Simulation summary

[HSEsol] Mo3Nb2Hf (space group No. 65), on the lattice of TaNb2Mo3: calculated bandgap energy = 0.0 eV
[rev-vdW-DF2] Nb3Se2Te4 (space group P3m1), at 4 GPa: electronic density of states near the Fermi level (within about 0.2 eV) = 0.975 states/eV per atom
[SOGGA] ScAl3N4 (space group Amm2), -2.4% uniaxial strain along [010], other dimensions held: total energy per atom referenced to zero strain = 6.990 meV/atom, applied uniaxial stress (σ > 0 for tension) = -8.142 GPa
[DFT (PBEsol)] SnSi7C8 (space group No. 216): min. optical phonon freq. at Γ (imag. as negative) = 161.1 1/cm, mean high-frequency relative permittivity = 7.572, mean phonon thermal conductivity κph at a temperature of 300 K = 149.6 W/m-K, isotropic average of the lattice thermal conductivity tensor at 300 K in the absence of isotopic disorder = 188.1 W/m-K, static refractive index n(0) averaged over directions = 2.752, extraordinary minus ordinary refractive index = 0.000
[optB88-vdW] TaLu3N4 (space group No. 65): calculated bandgap energy = 0.0 eV
[SOGGA11-X] Zn2CdSe2Te (space group No. 36): calculated lowest direct bandgap = 3.739 eV
[PET-OMat-S (machine-learned potential)] Fe8Co (space group No. 139): atomic volume = 11 Å³/atom
[PET-OMAD-S (machine-learned potential)] Zn3MgS2Se2 (space group No. 156), on the lattice of CdZn3S2Se2 (remark: without LO-TO splitting): maximum zone-center phonon frequency (no LO-TO splitting) = 340 1/cm
[DFT (PBEsol)] La2CaSe3 (space group No. 164), on the lattice of BaLa2Se3: electronic density of states near the Fermi level (within about 0.2 eV) = 0.497 states/eV per atom, orientationally averaged unscreened plasma frequency = 2.770 eV, unscreened plasma energy in the basal plane = 3.260 eV, ħω_p,c = 1.328 eV, direction-averaged ρλ = 29.48 10⁻¹⁶ Ω m², ρ0λ within the basal plane = 21.70 10⁻¹⁶ Ω m²
[r2SCAN meta-GGA] Sr5CaGeO8 (space group Immm): average nearest-neighbor distance around Sr (CN = 6) = 2.523 angstrom
[DFT (PBEsol)] Ir10VTa (space group No. 12) (remark: doubtful: it relaxed to a cell whose proportions differ from the given one's by over 8%): atomic volume = 14 Å³/atom
[vdW-DF2] Al6Cu2RhPt3 (space group No. 107), +2% biaxial strain in the (001) plane: calculated bandgap energy = 0.0 eV